Interstitial Cl in Cd4SeS3 [Pmn21] was studied in r2SCAN+rVV10, where its ΔV on adding one Cl atom equals 20.2 Å³ and its ΔM_tot of the cell on adding one Cl atom equals 1 μ_B.

Within r2SCAN meta-GGA, a chlorine interstitial defect (Cl_i) in NiSi64 (nickel silicide) [R-3m] is found to have a ΔV on adding one Cl atom of 20.4 Å³ and a ΔM_tot of the cell on adding one Cl atom of 0.00 μ_B.

Within r2SCAN meta-GGA, a chlorine interstitial defect (Cl_i) in intermetallic Pt7Ag3 [Amm2] is found to have a ΔV on adding one Cl atom of 31.4 Å³ and a ΔM_tot of the cell on adding one Cl atom of 0.00 μ_B.

A chlorine interstitial defect (Cl_i) in intermetallic Ni3Cu [I4/mmm] was studied in r2SCAN meta-GGA, where its ΔV on adding one Cl atom equals 21.9 Å³ and its ΔM_tot of the cell on adding one Cl atom equals -0.22 μ_B.